Sc2Bi2Sb2Se9 in Cm by rev-vdW-DF2 => mh* (harmonic average over directions) 0.312 m_0